When WSiC2 [Cm] is calculated with DFT (r2SCAN), the lattice constant a is 14.35 Å, the lattice constant b is 3.111 Å, the lattice constant c is 6.409 Å, the density is 8.426 g/cm³, the mean distance to the nearest neighbour is 1.910 Å and the β of the conventional cell is 102.7 °.